r²SCAN+rVV10 predicts that LaCuO$_{3}$(01$\bar{1}$2) (R$\bar{3}$c) on a neodymium monosulfide (100) (Fm$\bar{3}$m) substrate has a work of separation per unit area of 5.24 J/m², a d$_{min}$ (film–substrate) of 2.27 Å and a work function of LaCuO$_{3}$ minus that of NdS of 4.01 eV.

r²SCAN+rVV10 gives magnesium pyrovanadate (001) (P$\bar{1}$) on a magnesium fluoride (100) (P4$_{2}$/mnm) substrate a work of separation per unit area of 1.01 J/m², a d$_{min}$ (film–substrate) of 1.86 Å and an interfacial dipole shift of -0.80 eV.